Simulation summary

At the r2SCAN and HSE06 level, BaMnPF (P4/nmm, no. 129) shows a frequency of the strongest IR mode of 273 cm^-1, an integrated intensity of the strongest infrared absorption band of 558 km/mol, a total IR intensity of 1335 km/mol and a largest ωLO among the polar modes of 365 cm^-1.